First-principles data

| Crystal | Space group | System | Theory | Remark | Result |
|---|---|---|---|---|---|
| Pt<sub>2</sub>Ni<sub>3</sub>CuAl<sub>6</sub> | Cm | cobalt-for-platinum substitution (next to 8 Al, 1 Cu, 4 Ni and 1 Pt), 1/6 substitution | r²SCAN+rVV10 | - | N(E) within ~0.4 eV of E<sub>F</sub> 0.337 states/eV per atom |
| LuSeO<sub>3</sub>F(010) | P2<sub>1</sub>/m | d<sub>slab</sub> = 10.3 Å | HSE06 | - | electron affinity 2.25 eV |
| ZrPdTe<sub>4</sub> | P-3m1 | titanium-for-zirconium substitution, 1/4 substitution | r²SCAN+rVV10 | - | N(E) within ~0.4 eV of E<sub>F</sub> 0.441 states/eV per atom |
| CaRuAsF(100) | P4/nmm | d<sub>slab</sub> = 6.0 Å | vdW-DF | - | calculated electronic band gap 0.00 eV |
| Hg<sub>2</sub>InSe(110) | C2/m | d<sub>slab</sub> = 7.8 Å | PBEsol+D3(BJ) | doubtful: it includes the strain energy of another functional's geometry | surface formation energy 0.59 J/m² |
| Hf<sub>7</sub>TiIr<sub>4</sub> | Cm | short dopant–dopant distance | r²SCAN | doubtful: the cells may differ in a second way, such as a distortion that only some of them made, so their differences needn't come from the stated change | pair association energy (negative favors association) -0.403 eV |
| chalcopyrite CuBSe2 | I-42d | - | MS1 | - | E<sub>form</sub> -0.12 eV/atom |
| MnNi<sub>7</sub> | Fm-3m | titanium-for-manganese substitution, 1/4 substitution | optPBE-vdW | - | N(E) within ~0.4 eV of E<sub>F</sub> 1.267 states/eV per atom; degree of spin polarisation around E<sub>F</sub> -39.23 %; maximum site-projected spin moment 3.262 Bohr magnetons |